Calculated properties

GaMe3 adsorbed on amorphous Si3N4 with 4.3 NH2 and 4.3 NH per nm², associative (non-dissociative) adsorption at 0.86 nm⁻² by r2SCAN+rVV10 (remark: one small patch, and a learned potential made the glass; the surface is metastable, as it has a lower form) -> length of the shortest adsorbate-to-surface Ga-N bond 2.15 Å, largest change in Ga–C bond distance upon adsorption 0.032 Å
GaMe3 adsorbed on Si(100)-(2×1), with one NH2 and one H on each dimer, and every NH2 on the same side of the row, associative (non-dissociative) adsorption at 0.85 nm⁻² by r2SCAN+rVV10 -> length of the shortest adsorbate-to-surface Ga-N bond 2.15 Å, largest change in Ga–C bond distance upon adsorption 0.034 Å
GaEt3 adsorbed on AlN(0001), with NH2 on three in four of the top Al atoms and NH3 on the rest, coverage 1.00 per nm², intact by r2SCAN+rVV10 (remark: the slab has an unscreened polarization field) -> length of the shortest adsorbate-to-surface Ga-N bond 2.39 Å, largest change in Ga–C bond distance upon adsorption 0.033 Å
trimethylgallium molecule adsorbed on the bare (100) surface of TiN, associative (non-dissociative) adsorption at 0.86 nm⁻² by rev-vdW-DF2 -> length of the shortest adsorbate-to-surface Ga-N bond 2.11 Å